Calculations on an O atom (bonded to 1 In, 1 Ga and 2 Zn at 1.86 to 2.33 Å) in reduced-density amorphous InGaZnO<sub>4</sub> (ρ = 5.53 g cm⁻³) (non-defective cell, melt-quench realization 2) with r2SCAN with semicore states (remark: such values missed their lab check; a learned potential made the glass) yield a nuclear quadrupole coupling constant C_Q of ¹⁷O of -3.47 MHz.